Simulation summary

Task: estimate the MACE-MPA-0 (machine-learned potential) result for the (100) surface plane of Na2TlPO4 in I-42m (5.6 Å thick).
Answer: surface energy 0.3 J/m2